HSE06 run on Rb2LaBiSe4 (P2/m), Ge substituting for Bi, 1 in 4 finished: calculated largest energy gap near the Fermi level = 1.387 eV, calculated occupied-unoccupied gap = 0.480 eV, net spin magnetic moment per cell = 1 μ_B, largest on-site spin moment = 0.166 μ_B